{"compound": "t-Hf0.5Zr0.5O2 (001) slab in vacuum (P42/nmc, 6 cation layers)", "system": "indexed on a 3.6 × 3.6 × 5.2 Å cell, Hf and Zr in alternate planes, at +1.5% biaxial strain, bare, held to its symmetry", "method": "PBEsol on r2SCAN+rVV10 geometries", "remark": "not checked against measurements", "total energy of the uncleaved crystal at matching strain relative to that of undeformed monoclinic bulk (space group P21/c) [meV per cation]": 138.0}
{"compound": "a free-standing (111) film of 5 cation layers cut from cubic P-43m ZrO2", "system": "at -1.5% biaxial strain, bare, held to its symmetry", "method": "r2SCAN+rVV10", "remark": "not checked against measurements", "total energy of the uncleaved crystal at matching strain relative to that of undeformed monoclinic bulk (space group P21/c) [meV per cation]": 101.2}